{"compound": "HfMo3S8", "space_group": "P-6m2", "method": "PBE", "DOS within ~0.4 eV of EF [states/eV per atom]": 0.097}